First-principles data

Ca2Ga3Al4Ge [P-4m2] by DFT-r2SCAN → Ca 3d partial density of states at the Fermi level per eV per Ca atom 0.13, Ga 4s partial density of states at the Fermi level per eV per Ga atom 0.046, Ga 4p partial density of states at the Fermi level per eV per Ga atom 0.20, Al 3p partial density of states at the Fermi level per eV per Al atom 0.11, Ge 4s partial density of states at the Fermi level per eV per Ge atom 0.079, Ge 4p partial density of states at the Fermi level per eV per Ge atom 0.18
IrRh2Fe [Cm] by DFT-r2SCAN → Fe 3d partial density of states at the Fermi level per eV per Fe atom 0.61, Rh 4d partial density of states at the Fermi level per eV per Rh atom 0.84, Ir 5d partial density of states at the Fermi level per eV per Ir atom 0.81